At the r2SCAN level, ordered KTa$_{0.5}$Nb$_{0.5}$O$_{3}$ [R3m, no. 160] shows a magnetic moment of 0.00 μB per atom.